Computed values

Formula	Space group	System	Theory	Remark	Result
Zn2AlSi	Fm-3m	12 GPa	r2SCAN meta-GGA	doubtful	density of electronic states g(E) within roughly 0.2 eV on either side of the Fermi level 0.385 states/eV per atom; Fermi-surface average of vF 11.17 10⁵ m/s
In2NAs	R3m	-3% biaxial strain in the (0001) plane, other dimensions held	DFT (PBE)	-	density of electronic states g(E) within roughly 0.2 eV on either side of the Fermi level 0.196 states/eV per atom; Fermi-surface average of vF 3.847 10⁵ m/s; energy relative to the unstrained structure 20.12 meV/atom; mean in-plane stress σ∥ (positive = tensile) -5.168 GPa
SnMoSe4	P-6m2	biaxially strained by -1% in the (0001) plane	DFT-LDA	-	density of electronic states g(E) within roughly 0.2 eV on either side of the Fermi level 0.341 states/eV per atom
Zr2Ti2CrN5	Immm	+4.5% strain applied along the [100] axis	DFT (PBEsol)	-	density of electronic states g(E) within roughly 0.2 eV on either side of the Fermi level 0.416 states/eV per atom; spin polarization near EF 7.61 %; maximum local spin moment 2.497 μ_B; energy relative to the unstrained structure 24.52 meV/atom; uniaxial stress σ (positive in tension) 16.89 GPa